First-principles data

Calculations on a Pt atom (bonded to 4 C, and to 3 Ru of the surface) of intact adsorbed Pt(MeCp)Me3 on (2×2)-O_hcp/Ru(0001) at θ_O = 0.25 (coverage 0.99 per nm²) with PBEsol ΔSCF on r2SCAN+rVV10 geometries (remark: not checked against measurements; partly dissociated, with a bond stretched by over 18%; less sure for a transition metal in a compound) yield a core-level Pt 4f7/2 binding-energy shift (relative to Pt bonded to 8 C in gaseous Pt(MeCp)Me3, after adding the adsorbate-free surface's work function) of -1.32 eV.